First-principles data

Crystal; Space group; Method; Remark; Alloy formation enthalpy from the P3m1 parent compounds TlAlPAs and TlAlPSb [meV/atom]
Tl₄Al₄P₄SbAs₃; P3m1; PBEsol+D3(BJ); doubtful: it includes the strain energy of another functional's geometry; 4.616